Computed values

At the DFT-r2SCAN level, Ca4GaBi (space group C2/c) shows a volume of 33 Å³ per atom.

At the DFT-r2SCAN level, Zr3Ir6Si5 (space group Pmmn) shows a volume of 16 Å³ per atom.

According to r2SCAN+rVV10, Ba2MnS4 (space group Pnma) has a volume of 26 Å³ per atom.

According to DFT-r2SCAN, LaIr3Si2 (space group P6/mmm) has a volume of 17 Å³ per atom.

At the DFT-r2SCAN level, Cu2AuAsS4 (space group I-42m) shows a volume of 19 Å³ per atom.

According to r2SCAN+rVV10, CsRbSn2Cl6 (space group C2/c) has a volume of 38 Å³ per atom.

According to DFT-r2SCAN, SnSiP3 (space group Pnma) has a volume of 21 Å³ per atom.

According to DFT-r2SCAN, Hf3Zr3CrBi2 (space group P-62m) has a volume of 22 Å³ per atom.

At the r2SCAN+rVV10 level, NaAg2SbCl8 (space group P-1) shows a volume of 25 Å³ per atom.

According to DFT-r2SCAN, BaV2P2 (space group I4/mmm) has a volume of 20 Å³ per atom.

According to DFT-r2SCAN, Al2Te2O7 (space group C2/c) has a volume of 14 Å³ per atom.

According to DFT-r2SCAN, V4Si2N (space group Pbam) has a volume of 12 Å³ per atom.